First-principles data

Calculations on Ti self-diffusion along the (10-12)[1-210] STGB in hcp Ti with RPBE (remark: the same calculation in r2SCAN missed its lab check) yield a formation energy of the Ti self-interstitial of 1.70 eV.